At the phonons at Γ and the response to a field (r2SCAN+rVV10) level, Ga4GeSb2Se (I-42m) shows a static permittivity, as AMSET was given it of 17.2 and a polar phonon's effective energy of 25 meV. At the phonons at Γ and the response to a field (r2SCAN+rVV10) level, CaSb2Te4 (R-3m) shows a static permittivity, as AMSET was given it of 52.3 and a polar phonon's effective energy of 18 meV. According to phonons at Γ and the response to a field (r2SCAN+rVV10), ordered GaSe0.75S0.25 (P2_1/m) (temperature: 600, bands: hse06, carriers: holes, doping: 19) has a static permittivity, as AMSET was given it of 8.6 and a polar phonon's effective energy of 34 meV. According to phonons at Γ and the response to a field (r2SCAN+rVV10), Na3Sb (P6_3/mmc) has a static permittivity, as AMSET was given it of 12.3 and a polar phonon's effective energy of 19 meV. According to phonons at Γ and the response to a field (r2SCAN+rVV10), BiGa2S4 (P4/nnc) (temperature: 600, bands: hse06, carriers: electrons, doping: 19) has a static permittivity, as AMSET was given it of 14.3 and a polar phonon's effective energy of 29 meV. At the phonons at Γ and the response to a field (r2SCAN+rVV10) level, InI2 (Pnna) shows a static permittivity, as AMSET was given it of 14.2 and a polar phonon's effective energy of 9 meV. At the phonons at Γ and the response to a field (r2SCAN) level, Cu2GaAlSe4 (I-4) shows a static permittivity, as AMSET was given it of 10.2 and a polar phonon's effective energy of 33 meV. At the phonons at Γ and the response to a field (r2SCAN) level, ScNbO2(SeO3)2 (P2_1/c) shows a static permittivity, as AMSET was given it of 9.0 and a polar phonon's effective energy of 58 meV. At the phonons at Γ and the response to a field (r2SCAN+rVV10) level, InSnTe3 (R-3) (temperature: 900, bands: hse06, carriers: electrons, doping: 19) shows a static permittivity, as AMSET was given it of 19.4 and a polar phonon's effective energy of 16 meV. At the phonons at Γ and the response to a field (r2SCAN) level, Cu2MgSiSe2S2 (C2) shows a static permittivity, as AMSET was given it of 8.8 and a polar phonon's effective energy of 39 meV. According to phonons at Γ and the response to a field (r2SCAN+rVV10), SbAsTe3 (C2/m) has a static permittivity, as AMSET was given it of 99.6 and a polar phonon's effective energy of 15 meV. According to phonons at Γ and the response to a field (r2SCAN+rVV10), Cu2CdSiTe2S2 (Fmm2) has a static permittivity, as AMSET was given it of 11.7 and a polar phonon's effective energy of 21 meV. At the phonons at Γ and the response to a field (r2SCAN+rVV10) level, LaCuTeS (P2_1/c) shows a static permittivity, as AMSET was given it of 21.1 and a polar phonon's effective energy of 22 meV. At the phonons at Γ and the response to a field (r2SCAN+rVV10) level, ordered Sr0.5Ca0.5O2 (C2) shows a static permittivity, as AMSET was given it of 8.2 and a polar phonon's effective energy of 53 meV. According to phonons at Γ and the response to a field (r2SCAN+rVV10), InGaAsP (R3m) has a static permittivity, as AMSET was given it of 14.0 and a polar phonon's effective energy of 36 meV. According to phonons at Γ and the response to a field (r2SCAN), BIBO (BiB3O6) has a static permittivity, as AMSET was given it of 8.5 and a polar phonon's effective energy of 58 meV. According to phonons at Γ and the response to a field (r2SCAN+rVV10), AgCd2AlTe4 (I-42m) has a static permittivity, as AMSET was given it of 10.1 and a polar phonon's effective energy of 20 meV. At the phonons at Γ and the response to a field (r2SCAN) level, CdZnSeS (R3m) shows a static permittivity, as AMSET was given it of 9.9 and a polar phonon's effective energy of 32 meV. At the phonons at Γ and the response to a field (r2SCAN+rVV10) level, half-Heusler ThNiSn shows a static permittivity, as AMSET was given it of 30.5 and a polar phonon's effective energy of 20 meV. At the phonons at Γ and the response to a field (r2SCAN) level, orthorhombic MgGeN2 (Pna2_1) shows a static permittivity, as AMSET was given it of 8.7 and a polar phonon's effective energy of 91 meV. At the phonons at Γ and the response to a field (r2SCAN) level, Mg2SnGeN4 (Pc) (temperature: 900, bands: hse06, carriers: electrons, doping: 19) shows a static permittivity, as AMSET was given it of 9.2 and a polar phonon's effective energy of 86 meV. According to phonons at Γ and the response to a field (r2SCAN), Ag2HgGeS4 (Pc) has a static permittivity, as AMSET was given it of 12.8 and a polar phonon's effective energy of 18 meV. According to phonons at Γ and the response to a field (r2SCAN), M'-YTaO4 has a static permittivity, as AMSET was given it of 15.9 and a polar phonon's effective energy of 70 meV. At the phonons at Γ and the response to a field (r2SCAN+rVV10) level, Bi3ScO6 (R-3) shows a static permittivity, as AMSET was given it of 31.5 and a polar phonon's effective energy of 52 meV.